Calculations on the gas-phase dissociation PtMe2(cod)⁺ → PtMe(cod) + CH3⁺ (cod: 1,5-cyclooctadiene) with ωB97M-V//ωB97X-D3(BJ) (remark: not checked against measurements) yield a dissociation energy at 0 K of 5.18 eV.

With r²SCAN, we obtain for the Ca_Hf–H_i center in monoclinic HfO2 [#14] (charge -1, C1 symmetry, local vibrational mode: the 3rd highest of 3, a bend or wag of H across its bond to O) (remark: may lie within the host's longitudinal optical band) a harmonic frequency of 835 cm⁻¹.

Calculations on N_i in monoclinic ZrO2 [#14] (charge -2, spin 1/2, about C1 symmetry, nucleus: O with 3 Zr at 2.05 to 2.19 Å and 1 N at 2.20 Å, 2.2 Å from the atom with the most spin) with PBEsol on HSE06 geometries (remark: this charge is never the stable one) yield an isotropic hyperfine parameter a for ¹⁷O of -32.0 MHz, a ¹⁷O anisotropic hfi parameter (A∥ − a)/2 of -31.4 MHz, a ¹⁷O nuclear quadrupole coupling e²Qq/h of 1.12 MHz and an integrated spin magnetization in the atom's Voronoi volume of 0.193 electrons.

With r2SCAN ΔSCF on r2SCAN+rVV10 geometries, we obtain for an In atom (in CH3In; bonded to C, and to 3 Ru of the surface) of reacted InMe3 (split into CH3In (on Ru) and 2 × CH3 (on Ru)) on clean (0001) surface of ruthenium (adsorbed at an areal density of 0.99/nm²) (remark: its lab check passed, but had no case like this; its calibration, in a metal, may not carry over; other products may be lower) an In 3d5/2 binding energy (referenced to the Fermi level, calibrated to one measured line) of 443.67 eV.

Calculations on gaseous Hf(SiH3)4 (name: tetrakis(silyl)hafnium) with ωB97X-D3(BJ) yield a net Hirshfeld charge on the Hf atom of 0.54 e and a Hirshfeld charge on each silyl ligand of -0.13 e.

With r²SCAN, we obtain for an oxygen vacancy in an O-excess (6.2 nm⁻²) stack of amorphous HfO2 between W(110) electrodes (site in the amorphous HfO2 film with 4 Hf bonds, 3.6 Å from the electrode's outermost plane at interface 2, 8.8×10¹³ cm⁻²) (remark: one site in one model; only its sign was checked against measurements) a change in electron barrier height, ΔΦ_B,n (positive = higher EWF) of 0.04 eV.

Calculations on the 14 O atoms (those within 4 Å of the defect) at an O vacancy (charge +2; the missing O was bonded to 1 In and 2 Ga; nearest metals Ga at 2.1 Å, In at 2.3 Å, Ga at 2.8 Å, In at 3.4 Å and Ga at 3.4 Å) in amorphous InGaO_x (In/Ga = 3/1) with r²SCAN (remark: not checked against measurements; a learned potential made the glass; includes a lasting rearrangement of the glass; without the cell's charged background, about 0.2 eV higher per unit of positive charge) yield an average initial-state O 1s core-level binding energy shift relative to the same atoms in the defect-free structure of 0.32 eV.

With HSE06 on r2SCAN+rVV10 geometries, we obtain for In in place of Hf at the 180° domain wall on (010) in polar orthorhombic (Pca21) Hf0.5Zr0.5O2 (with the tetragonal pattern reversed and the polar layers in register, which is locally Pbca, cations ordered in planes that alternate along c, charge -1, defect at (0, 0, 0) of the non-polar parent's cell, one defect per 53 Å² of wall, wall moving with oxygen crossing the cation plane) (remark: not checked against measurements) a domain-wall motion barrier without the defect, for the same wall area of 0.849 eV.

Calculations on the complex of off-centre F_Mo with one O interstitial in Mo [#229] (periodic simulation cell of 108 sites) with r²SCAN (remark: not checked against measurements; may include binding to the vacancy beside F; the interaction reaches far, so further shells and periodic images may matter; only an order of magnitude, with no vibrational entropy) yield a log10 of the equilibrium association constant K = [XY]/([X][Y]) in dilute solution at 100 °C (pair and free-solute concentrations per host atom) of 35.4 and a log10 of the equilibrium association constant K = [XY]/([X][Y]) in dilute solution at 400 °C (pair and free-solute concentrations per host atom) of 19.4.

With rev-vdW-DF2//PBE0-D3(BJ), we obtain for the gas-phase reaction vtms → Si(CH2)(CH3)(CHCH2) + CH4 (vtms: vinyltrimethylsilane, SiC5H12) (remark: the same calculation in ωB97M-V missed its lab check on main-group barriers) a ΔH‡_298 (single step) of 337.3 kJ/mol.

Calculations on W [#229] (biaxial tension, ε_xx = ε_yy, σ_zz = 0, z ⊥ (110)) with r²SCAN yield an out-of-plane strain at 0.8% biaxial strain of -0.6 %, an out-of-plane strain at 2% biaxial strain of -1.6 %, an out-of-plane strain at 4% biaxial strain of -3.2 %, an out-of-plane strain at 6% biaxial strain of -4.9 % and an out-of-plane strain at 8% biaxial strain of -6.8 %.

Calculations on a Ga atom (bonded to 4 O at 1.83 to 1.88 Å) in amorphous In-Ga-Zn-O (In:Ga:Zn = 3:1:1) (quenched sample no. 3, free of defects) with HSE06 on r2SCAN geometries (remark: such values missed their lab check; a learned potential made the glass) yield a quadrupole interaction constant C_Q of the ⁷¹Ga nucleus of 13.2 MHz.

With HSE, we obtain for an O vacancy with added 2 Cl near the interface of amorphous SiO2 on amorphous InGaZnO4 (model 2) (0.5 Å into the amorphous InGaZnO4 from interface 1) (remark: one site in one model) a M_tot (spin) for charge state 0 of 0.00 Bohr magnetons.

Calculations on TiO2 in the rutile structure with Al on 2 of the Ti sites and 1 O site left vacant in 16 formula units (most stable candidate in the search, (101) layer of P1 symmetry locked in plane to the SnO2 lattice, rutile prototype axes) with PBEsol on r2SCAN+rVV10 geometries (remark: this method missed its lab check; the rutile cell can't hold a distortion that may lower it; for one orientation of the dopants) yield an ion-clamped dielectric constant in the a direction of 5.67, an ε_∞ along b of 5.66 and a cc component of the high-frequency dielectric tensor ε_∞ of 7.19.

Calculations on acetic acid adsorbed on amorphous SiO2 with 2.1 OSiMe3 and 2.1 OH per nm² (coverage 0.69 × 10¹⁴ cm⁻², molecular state) with r2SCAN+rVV10 (remark: one small patch, and a learned potential made the glass; the surface is metastable, as it has a lower form; at best metastable, as a reacted form is lower in r2SCAN+rVV10) yield a substrate deformation energy E_def,sub of 0.21 eV, a deformation energy of the adsorbate of 0.03 eV, an interaction energy between the deformed adsorbate and the deformed surface of -1.02 eV and a nonlocal dispersion contribution to the adsorption energy of -0.30 eV.

Calculations on the gas-phase reaction Ti(OMe)4 + NH3 → Ti(NH2)(OMe)3 + MeOH with ωB97M-V//PBE0-D3(BJ) in PySCF (remark: not checked against measurements; the saddle lies below the separated products; the barrier from the reactants' complex may be much higher) yield a one-step barrier height in enthalpy at 298 K with respect to the free reactants of 48.8 kJ/mol.

Calculations on an extra Mo atom in phosphosilicate glass with one P to eight Si (charge 0, mean over cells) with HSE06 on r2SCAN geometries (remark: not checked against measurements; the glass is a bond-switching model; a lower path may be missing; an electronic state is unsure; a saddle is unconfirmed) yield an energy barrier to migrate 10 Å from the most stable site of 3.67 eV.

Calculations on decohesion between adjacent (01-12) planes in LiNbO3 [#161] (LiNbO3 prototype, cleavage through the 0.98 Å interlayer gap, complementary Li and O terminations) with r2SCAN+rVV10 on r2SCAN geometries (remark: not checked against measurements) yield a peak cohesive stress in unrelaxed cleavage, approximated by the stress at r2SCAN's peak-stress opening of 20.5 GPa.

Calculations on an isolated pair of neutral Ne and Pt atoms (lowest electronic state found, positive if the Pt end is positive) with scalar-relativistic r2SCAN yield a dipole moment μ at an interatomic distance of 0.6 Å of 0.03 D, a dipole moment μ at an interatomic distance of 0.7 Å of -1.69 D, a dipole moment μ at an interatomic distance of 0.8 Å of -2.96 D, a dipole moment μ at an interatomic distance of 0.9 Å of -4.24 D, a dipole moment μ at an interatomic distance of 1 Å of -4.47 D and a dipole moment μ at an interatomic distance of 1.1 Å of -3.92 D.

With harmonic transition-state theory on rev-vdW-DF2, we obtain for the reaction CH3CH(CH2)NC(CH3)O* → CH3CH(CH)NC(CH3)O* + H* on Co(0001) (remark: this method missed its lab check on barriers) a log10 of the forward rate constant in s⁻¹ at 200 °C of 9.3, a log10 of the forward rate constant in s⁻¹ at 300 °C of 10.0, a log10 of the forward rate constant in s⁻¹ at 400 °C of 10.5 and a log10 of the reverse rate coefficient in s⁻¹ per surface site at 300 °C, for unit coverages of the reacting species of 7.6.

With r2SCAN+rVV10, we obtain for a single Ti adatom on bare wurtzite ZnO(10-10) (including reactions with the surface) (remark: this method missed its lab check; it reacts with the surface, and a lower structure may well be missing) a −E_ads, relative to the free atom (positive for stable adsorption) of 6.69 eV.

Calculations on the gas-phase dissociative ionization e⁻ + GaMe(OiPr) → Ga(OiPr) + CH3⁺ + 2 e⁻ with B2GP-PLYP-D3(BJ)//ωB97X-D3(BJ) (remark: not checked against measurements) yield a 0 K thermochemical limit for the reaction of 10.62 eV.

With HSE06 (partly with r2SCAN force constants) + T-matrix and Boltzmann transport, we obtain for N_i in cubic BP (charge state +1, free-carrier scattering neglected, defect concentration 1 × 10²⁰ cm⁻³) (remark: the same calculation in r2SCAN missed its lab check on dopants that give free carriers; from a small supercell, whose images affect the defect strongly) a mean phonon relaxation rate due to defect scattering at 1.5 THz of 0.14 ns⁻¹, a mean phonon relaxation rate due to defect scattering at 2 THz of 0.47 ns⁻¹, a mean phonon relaxation rate due to defect scattering at 3 THz of 3.2 ns⁻¹, a mean phonon relaxation rate due to defect scattering at 4 THz of 17 ns⁻¹, a mean phonon relaxation rate due to defect scattering at 6 THz of 180 ns⁻¹ and a mean phonon relaxation rate due to defect scattering at 8 THz of 110 ns⁻¹.

With r2SCAN+rVV10, we obtain for wz-AlN:Li,P with 16.7% Li and 16.7% P as percentages of all cation sites (fully relaxed, single Al32Li8P8N48 SQS, single domain) (remark: not checked against measurements) a piezoelectric tensor element e33 of 1.69 C/m2, a piezoelectric tensor element e31 of -0.21 C/m2, a piezoelectric tensor element e15 of -0.15 C/m2 and an effective thin-film piezoelectric coefficient e31,f of -0.79 C/m2.

Calculations on H2 adsorbed on amorphous Al2O3 with an OH density of 7.2 per nm², holding the product of O-H* + WF6 → O-WF5* + HF (in-plane cell area 1.11 nm²) with ωB97M-V//r2SCAN+rVV10 (remark: not checked against measurements; one patch of a glass that a learned potential made; the precursor's own reaction is doubtful; the slab has a lower form) yield an E_ads of the molecule (negative = bound) of -0.18 eV.

Calculations on iron interstitial at a coherent twin boundary (CTB) lying on (111) in Ge [#227] (defect charge of 0) with PBEsol on rescaled r2SCAN geometries (VASP) (remark: not checked against measurements) yield a segregation energy at the lowest-energy site in the fault (negative = bound) of -0.173 eV.

Calculations on the gas-phase dissociative electron attachment e⁻ + CF3COMe → CH3C(O)CF2⁻ + F (parent molecule: 1,1,1-trifluoroacetone) with CCSD(T)//ωB97X-D3(BJ) (remark: not checked against measurements) yield a 0 K thermochemical limit for the reaction of 3.37 eV.

Calculations on Al(N(CH3)2)2(acac) adsorbed on Al-terminated θ-CuAl2(001) (acac: acetylacetonate) with rev-vdW-DF2 (remark: this method missed its lab check on binding energies) yield a harmonic free energy of adsorption at 10 Pa and 200 °C of -1.04 eV, a harmonic free energy of adsorption at 10 Pa and 300 °C of -0.69 eV and a harmonic free energy of adsorption at 10 Pa and 400 °C of -0.35 eV.

Calculations on F trapped at a vacancy in Ti [P63/mmc] (vacancies in equilibrium, under 1 bar each of HF and H2, if no compound forms) with PBEsol on rescaled r2SCAN geometries (remark: not checked against measurements) yield a log10 of the equilibrium concentration of dissolved F in atoms per host atom at 100 °C of -14.2, a log10 of the equilibrium concentration of dissolved F in atoms per host atom at 400 °C of -9.5 and a log10 of the equilibrium concentration of dissolved F in atoms per host atom at 800 °C of -7.3.

With r²SCAN, we obtain for delta-WC a lattice parameter a of 2.9127 Å and a lattice constant c of 2.8357 Å. Measurements on it find a = 2.906, c = 2.837 Å (X-ray diffraction).

Calculations on an adlayer of CH3 on Al/Ir-terminated IrAl(110) (1.02 nm² cell) with r2SCAN+rVV10//rev-vdW-DF2 (remark: not checked against measurements) yield an average chemisorption or physisorption energy per adsorbate at 1.0 per nm², negative if bound of -1.93 eV, an average chemisorption or physisorption energy per adsorbate at 3.9 per nm², negative if bound of -1.96 eV, an average chemisorption or physisorption energy per adsorbate at 5.9 per nm², negative if bound of -1.97 eV, an average chemisorption or physisorption energy per adsorbate at 6.8 per nm², negative if bound of -1.97 eV, an average chemisorption or physisorption energy per adsorbate at 7.8 per nm², negative if bound of -1.96 eV and an average chemisorption or physisorption energy per adsorbate at 8.8 per nm², negative if bound of -1.85 eV.

Calculations on a two-atom system of uncharged Ir and Hg in free space (lowest-energy state found, zero impact parameter, as a function of c.m. collision energy) with scalar-relativistic MP2 (remark: not checked against measurements; lacks spin-orbit coupling, which matters here) yield a distance of closest approach r_0 at E = 10 eV of 1.797 Å and a distance of closest approach r_0 at E = 30 eV of 1.562 Å.